Calculated properties

We ran r2SCAN meta-GGA on triclinic CsHIF<sub>7</sub> (space group P-1) and found that its mean electron effective mass is 7.70 electron masses.
We ran r2SCAN meta-GGA on CsRb3Cd2Ge2 (space group Pm) and found that its mean electron effective mass is 0.50 electron masses.
When PuOCl4 (space group I4/m) is calculated with r2SCAN+rVV10, the mean electron effective mass is 7.50 electron masses.
We ran r2SCAN meta-GGA on trigonal SrMnPtO<sub>6</sub> (space group P312) and found that its mean electron effective mass is 2.90 electron masses.
We ran r2SCAN+rVV10 on rhombohedral CrPHS (space group R3m) and found that its mean electron effective mass is 1.20 electron masses.
When VBr3 (space group C2/c) is calculated with r2SCAN+U+rVV10, the mean electron effective mass is 43.00 electron masses.
When CaMnP2O7 (space group P21/c) is calculated with r2SCAN+U, the mean electron effective mass is 0.52 electron masses.
We ran r2SCAN+rVV10 on monoclinic PtGeS<sub>3</sub> (space group C2/m) and found that its mean electron effective mass is 0.39 electron masses.